| Compound | Case | Theory | Remark | Result |
|---|---|---|---|---|
| ZnEt2 adsorbed on amorphous SiO2 with 2.1 OSiMe3 and 2.1 OH per nm² | intact molecule, surface coverage 0.69 nm^-2 | rev-vdW-DF2//r2SCAN+rVV10 | not checked against measurements; one small patch, and a learned potential made the glass; the surface is metastable, as it has a lower form | E_ads (negative for stable adsorption) -0.70 eV |
| CO2 adsorbed on Hf/N-terminated HfN(100) | - | rev-vdW-DF2 | this method missed its lab check; the program warned about an electronic state | adsorption energy (negative values indicate binding) -1.69 eV; formation energy (gas-phase references: H2O, CH4, H2) 0.29 eV |
| SiH4 adsorbed on Si-terminated C54-TiSi2(111) precovered with 8.8 Si per nm² | 1.36 nm² cell | optB88-vdW//rev-vdW-DF2 | the same calculation in rev-vdW-DF2 missed its lab check on clean surfaces | adsorption energy (negative values indicate binding) -0.28 eV |
| clean monoclinic HfO2(001) substrate after CH4 adsorption | intact molecule, surface coverage 0.95 nm^-2 | ωB97M-V//r2SCAN+rVV10 | the surface is metastable, as it has a lower form | E_ads (negative for stable adsorption) -0.28 eV |
| TiCl4 adsorbed on bare InP(110) | coverage 0.68 per nm², intact | r2SCAN+rVV10 | this method missed its lab check | E_ads (negative for stable adsorption) -1.27 eV |
| CH3CCH adsorbed on RhAl(110) exposing both Al and Rh atoms | - | optB88-vdW//rev-vdW-DF2 | the same calculation in rev-vdW-DF2 missed its lab check | adsorption energy (negative values indicate binding) -2.20 eV; formation energy relative to CH4(g) and H2(g) 2.57 eV |
| CH4 on clean Ir(111) | intact molecule, surface coverage 0.98 nm^-2 | rev-vdW-DF2 | the same calculation in r2SCAN+rVV10 missed its lab check | E_ads (negative for stable adsorption) -0.13 eV |
| ClF3 adsorbed on Si(100)-(2×1), with one F on each dimer atom | coverage 0.85 per nm², intact | RPBE-D3//r2SCAN+rVV10 | not checked against measurements; at best metastable, as a reacted form is lower in r2SCAN+rVV10 | E_ads (negative for stable adsorption) -0.29 eV |